Calculated properties

[r2SCAN] white tin (tin): mean linear thermal expansion (100 K) = 18.8 ppm/K, mean linear thermal expansion (200 K) = 21.0 ppm/K, mean linear thermal expansion (300 K) = 21.0 ppm/K, mean linear thermal expansion (400 K) = 22.0 ppm/K [experiment: linear thermal expansion coefficient = 23.4 10⁻⁶/K (body-centered tetragonal)]